Simulation summary

1. clean (0001) surface of cobalt, surface Co atom (bonded to H and 9 Co; level with the adsorbate-free surface's top heavy atom; one of 2 alike) beside the adsorbed product of the step H2O → OH* + H* (H2O dissociates at a bond to H), surface concentration Γ = 1.19 nm⁻²: r2SCAN ΔSCF on r2SCAN+rVV10 geometries (remark: the product may have lower forms; about the mean of a spin-split line) core-level Co 2p3/2 binding-energy shift (relative to the substrate's own line) -0.08 eV, initial-state part of the Co 2p3/2 shift (relative to the substrate's own line) -0.11 eV, final-state (screening) part of the Co 2p3/2 shift (relative to the substrate's own line) 0.03 eV